r2SCAN gives orthorhombic Al<sub>6</sub>MgSc<sub>5</sub> [Immm, #71] a bulk modulus B of 78 GPa.
r2SCAN gives Ba3Au3Zn2 [Cmcm] a bulk modulus B of 31 GPa.
r2SCAN+rVV10 gives triclinic C<sub>18</sub>H<sub>12</sub>N<sub>2</sub>O<sub>4</sub> [P-1, #2] a bulk modulus B of 12 GPa.
r2SCAN predicts that BaNiCuAs2 [I-4m2] has a bulk modulus B of 65 GPa.
r2SCAN+rVV10 predicts that orthorhombic SmCsSiS<sub>4</sub> [P2<sub>1</sub>2<sub>1</sub>2<sub>1</sub>, #19] has a bulk modulus B of 27 GPa.
r2SCAN predicts that rhombohedral IrGd<sub>6</sub>O<sub>12</sub> [R-3, #148] has a bulk modulus B of 148 GPa.
r2SCAN predicts that wadeite (ZrK<sub>2</sub>Si<sub>3</sub>O<sub>9</sub>) has a bulk modulus B of 69 GPa.
r2SCAN gives tetragonal Rh<sub>2</sub>LaGeSb [P4/nmm, #129] a bulk modulus B of 132 GPa.
r2SCAN gives rhombohedral Ga<sub>10</sub>Ba<sub>7</sub> [R-3m, #166] a bulk modulus B of 33 GPa.
r2SCAN+rVV10 gives rhombohedral InAg<sub>4</sub>Y<sub>3</sub>S<sub>8</sub> [R-3m, #166] a bulk modulus B of 75 GPa.
r2SCAN gives hexagonal AlGaNi<sub>2</sub>Mg<sub>4</sub> [P-6m2, #187] a bulk modulus B of 76 GPa.
r2SCAN+rVV10 predicts that rhombohedral ReCl<sub>3</sub> [R-3m, #166] has a bulk modulus B of 16 GPa.